Calculated properties

Calculations on Ag3As2Se4 (space group C2/c) with r2SCAN meta-GGA yield a V/N of 23 Å³/atom.

Calculations on NbMn4Ga (space group F-43m) with r2SCAN meta-GGA yield a 4p-projected electron count per Ga site in the occupied bands of 2.6 and an occupied Ga 4p band centre relative to E_F of -3.63 eV.

Calculations on cesium ozonide (CsO3) (space group P21/c) with HSE06 hybrid DFT yield a calculated energy gap of 3.2 eV.

Calculations on Sr5Au2Ge2 (space group Cmce) with r2SCAN meta-GGA yield a ΔH_f of -0.7 eV atom⁻¹.

Calculations on bilayer calcium ruthenate (Ca3Ru2O7) (space group Cmc21) with HSE06 hybrid DFT yield a calculated min. direct gap of 0.69 eV.

With r2SCAN meta-GGA, we obtain for Ni8Al2As (space group Immm) a minimum nickel–arsenic bond distance d_min of 2.23 angstrom, a minimum nickel–aluminum bond distance d_min of 2.42 angstrom and a smallest nickel–nickel separation d_min of 2.46 angstrom.

With r²SCAN+rVV10, we obtain for ytterbium(III) bromide (YbBr3) (space group C2/m) a magnitude of m_s(Yb) with SOC of 0.73 μ_B.

Calculations on NbMo4Cr (space group P4/mmm) with r2SCAN meta-GGA yield a volume-normalised absorption cross-section of a small spherical particle in water over 400–700 nm of 9.5 μm²/μm³ and a volume-normalised absorption cross-section of a small spherical particle in water over 700–1350 nm of 3.0 μm²/μm³.

Calculations on Ta2WRh (space group P4/mmm) with r2SCAN meta-GGA yield a calculated energy gap of 0.0 eV.

Calculations on NaSn2Cl5 (space group Pnnm) with r²SCAN+rVV10 yield a hole effective mass along c of 0.75 m₀, an effective mass of holes in the b direction of 2.0 m₀ and a hole effective mass along the a axis of 2.2 m₀.

With r²SCAN+rVV10, we obtain for KTcP (space group P4/nmm) a V/N of 27 Å³/atom.

With r²SCAN+U shifted to the HSE06 gap, we obtain for HfGeVO6 (space group P42nm) a direct absorption edge (α = 1 μm⁻¹) of 3.30 eV, a calculated blueshift of the absorption onset from the bandgap of 0.12 eV, a direct absorption edge (α = 10 μm⁻¹) of 4.19 eV, a direct absorption coefficient at 589 nm of 0.00 per μm and a maximum theoretical PV efficiency for a 0.5-micrometer-thick absorber (direct absorption only) of 1.8 %.